HSE06 ΔSCF on r2SCAN geometries predicts that the metal atom (of those within 4 Å) whose 1s level changes most at an O vacancy (charge +2) in low-density a-InGaZnO$_4$ (ρ = 4.75 g/cm³) (remark: not checked against measurements; a learned potential made the glass; without the cell's charged background, about 0.2 eV higher per unit of positive charge; some sites include a lasting rearrangement of the glass) has an average Ga 2p binding energy shift for 8 sites occupied by Ga, with respect to the Ga average in the defect-free film of 0.49 eV, a lowest Ga 2p binding energy shift among 8 Ga sites with respect to the Ga average in the defect-free film of -0.55 eV, a XPS binding-energy shift of Ga 2p from the gallium average in the defect-free film (highest value among 8 sites where the probed atom is Ga) of 1.19 eV, an average Zn 2p binding energy shift for 10 sites occupied by Zn, with respect to the Zn average in the defect-free film of 0.77 eV, a lowest Zn 2p binding energy shift among 10 Zn sites with respect to the Zn average in the defect-free film of -0.08 eV and a XPS binding-energy shift of Zn 2p from the zinc average in the defect-free film (highest value among 10 sites where the probed atom is Zn) of 1.71 eV.